crystal	space group	case	method	remark	result
amorphous indium gallium zinc oxide with an atomic ratio of In:Ga:Zn = 3:2:1	-	Ga atom (bonded to 4 O; 3.42 Å from the defect) at interstitial H (charge -1; as H on metal; nearest metals Zn at 1.8 Å, In at 1.9 Å, Ga at 2.9 Å, Zn at 3.1 Å and In at 3.1 Å)	LAK on r²SCAN geometries	such values missed their lab check; a learned potential made the glass; usually not the lowest form at this charge	C_Q (e²qQ/h) of ⁷¹Ga -21.1 MHz
AlN:Er (16.7 cat%), layered hexagonal structure with the layers fixed flat	-	fully relaxed Al40Er8N48 supercell, one special quasi-random structure	DFT (r2SCAN)	not checked against measurements	unit-cell parameter a 3.396 Å; lattice parameter c 4.369 Å
CH2C(C)O* dissociation into CH2* and CCO* on Ru(0001)	-	-	r²SCAN+rVV10//rev-vdW-DF2	not checked against measurements	surface reaction energy ΔE, each adsorbate in its own cell -0.24 eV
isolated Fe⁰–Ge⁰ atom pair	-	lowest state found, head-on (180° c.m. scattering), c.m. energies	scalar-relativistic MP2	not checked against measurements; less sure, as one determinant describes the pair poorly; far from CCSD(T), as second order isn't enough	minimum interatomic separation R_min in a collision at 10 eV 1.461 Å
TiBr4(ads) on C54-TiSi2(111) (Si-term., 10.3 Cl/nm² preadsorbed)	-	in-plane cell area 1.36 nm²	r²SCAN+rVV10//rev-vdW-DF2	the same calculation in rev-vdW-DF2 missed its lab check on clean surfaces; the surface itself rearranges; the layer rearranges into a lower form than its reference; it may split as it lands; the layer has a lower arrangement that the search missed; may include a further rebuilding of the surface	adsorption energy E_ads (negative = bound) -0.43 eV
Si	-	interstitial carbon atom complexed with an interstitial hydrogen atom (C(i)–H(i)), charge 0, spin 1/2, about C1 symmetry, nucleus: Si with 1 C at 1.91 Å and 3 Si at 2.32 to 2.44 Å, 2.77 Å from the atom with the most spin	PBEsol on HSE06 geometries	the isotropic part lacks core polarization	Si-29 contact hyperfine constant -41.5 MHz; axial component b of the ²⁹Si hyperfine tensor (A∥ = a + 2b) -0.66 MHz
H transfer to the surface, SiH3OC(CH3)(CHC(CH3)(O))* → SiH2OC(CH3)(CHC(CH3)(O))* + H*, on Ni(111)	-	-	r²SCAN+rVV10//rev-vdW-DF2	not checked against measurements; a lower, chelated state may have been missed	surface reaction energy ΔE, each adsorbate in its own cell -2.71 eV
monoclinic HfO2, space group P21/c, with Sc on 3.12% and Ta on 3.12% of cation sites	-	fully relaxed Hf30ScTaO64 supercell, one special quasi-random structure	r²SCAN+rVV10	not checked against measurements	shortest lattice parameter of the pseudocubic cell 5.085 Å; middle pseudocubic lattice parameter 5.178 Å; max(a_pc, b_pc, c_pc) 5.256 Å
gas-phase dissociative electron attachment e⁻ + TiCp(NH2)2 → TiCp(NH2) + NH2⁻	-	-	PBE0-D3(BJ)//ωB97X-D3(BJ)	not checked against measurements	thermochemical threshold E_th(0 K) 3.23 eV
amorphous InGaZnO4	-	Ga atom (bonded to 4 O; 3.73 Å from the defect) at interstitial H (charge +1; as a hydroxyl; nearest metals In at 2.6 Å, In at 2.7 Å, Ga at 3.0 Å, Ga at 3.0 Å and Zn at 3.4 Å)	LAK on r²SCAN geometries	such values missed their lab check; a learned potential made the glass	C_Q (e²qQ/h) of ⁷¹Ga 20.1 MHz
LiNbO3	R3c	LiNbO3-type structure, in uniaxial strain normal to (11-20), lateral lattice held	DFT (r2SCAN)	-	lowest normal-mode frequency of a small supercell at tensile strain ε = 7.5% (centre-of-mass translations omitted, negative for an unstable mode) 2.94 THz
amorphous SiOCN containing 11 atomic percent hydrogen (modeled as Si40O40N18C10H14)	-	one HF molecule, at one supercell's bottleneck, with a closest H–O contact of 2.33 Å and its centre 2.55 Å from the nearest atom of the empty host	transition-state theory on r²SCAN+rVV10	not checked against measurements; the glass is a bond-switching model; may hold only below about 10^0 Pa; for the intact gas, which may also react with the glass; uncertain by an order of magnitude or more; a real film may be far more permeable	log10 of that cell's dilute-gas permeability in mol/(m s Pa) at 25 °C -7.7
3C-SiC	-	phosphorus substituting for carbon (PC), chemical potentials referenced to the elemental phases	rev-vdW-DF2 with HSE06 band edges	not converged with the cell's size; not checked against measurements	ΔH_f (E_F = E_VBM + E_g/2) 1.37 eV; equilibrium charge state for a mid-gap Fermi level 1 e
cubic Al	Fm-3m	cleavage fracture on a (111) plane decorated with Pd_Al substitutional defects, Pd in the uncleaved crystal, Pd areal density 3.63 nm⁻², i.e. 1 per 4 primitive 2D cells, uncharged cell, interlayer spacing 2.30 Å at the cut	DFT (r2SCAN)	-	partial charge on palladium from Bader analysis -1.83 e; shortest Pd-Al interatomic distance 2.776 Å; sheet-normal dilatation -0.07 Å
bcc Mo(110) / Mo-terminated A15 Mo3Al(001) junction	-	bottom → top, 14:4 surface cells, ε_max = 2.3%, close-packed rows ∥	r²SCAN + Landauer transport	this method missed its lab check on sharp joins of pure metals; an idealized interface; may not be converged; a lower structure may exist	specific resistance 1.98 fΩ m²; ⟨R⟩ for electrons impinging from the bottom Mo lead 73.8 %; mean electron reflection probability for incidence from the upper Mo3Al 47.2 %; ballistic Landauer conductance per unit area 0.3061 ×10¹⁵ S/m²
bare CoSi2(111), ending in a Si-Co-Si trilayer	-	N atom (in C2H6N; bonded to 2 C, and to Si of the surface) of reacted Sn(NMe2)4 (split into C6H18N3Sn (on Co and Si) and C2H6N (on Si)), coverage 0.91 per nm²	RPBE ΔSCF on r²SCAN+rVV10 geometries	its lab check passed, but had no case like this; other products may be lower	N 1s core-level binding energy relative to E_F (calibrated against one experimental peak) 397.98 eV